ScZrTaV (space group Pmm2), +1.5% biaxial strain in the (001) plane / PBEsol / mean atomic volume 18.8 Å³/atom
YZr2Co9 (space group R3m) / PBE / mean atomic volume 13.7 Å³/atom